Simulation summary

crystal; symmetry; case; theory; result
Sc₁₂Ni₆Al; Im3̄, No. 204; -; r2SCAN+rVV10; E_f -0.35 eV atom⁻¹
ScIr₂Sn₂; Pmmn, No. 59; -; r2SCAN+rVV10; V/N 19.1 Å³/atom
LuNi4B; P6/mmm; (0001) surface, no spin; r2SCAN meta-GGA; specific surface energy 2.13 J m⁻²
GdMg₃Ni₈; R3m, No. 160; -; r2SCAN meta-GGA; "D_calc 7.20 g/cm^3; energy relative to competing phases 15 meV/atom; cohesive energy 4.09 eV atom⁻¹; density of states at the Fermi level 0.85 per eV per atom"
Li5NiNb6O18; P3; -; r2SCAN meta-GGA; bulk modulus 130 GPa
Nb₂PdIn; I4/mmm, No. 139; -; r2SCAN meta-GGA; E_f -0.23 eV atom⁻¹
TaRhSi; Pnma, No. 62; -; r2SCAN+rVV10; net spin moment 0.00 μ_B/atom
Y₇In₃N₂; I4/mmm, No. 139; -; r2SCAN+rVV10; net spin moment 0.00 μ_B/atom
Fe₂CoAl₄; C2/m, No. 12; -; r2SCAN meta-GGA; V/N 13.6 Å³/atom
NbSi; Cmcm, No. 63; (100)-oriented surface, slab: large; the study of adsorption in BEEF-vdW (on RPBE's structures); BEEF-vdW ensemble uncertainty in the N adsorption energy 0.25 eV
Th₂Mn₁₂P₇; P6̄, No. 174; -; r2SCAN meta-GGA; "D_calc 7.28 g/cm^3; energy relative to competing phases 7 meV/atom; cohesive energy 4.26 eV atom⁻¹; density of states at the Fermi level 0.52 per eV per atom"
Ti2S3; C2/m; -; r2SCAN meta-GGA; bulk modulus 85 GPa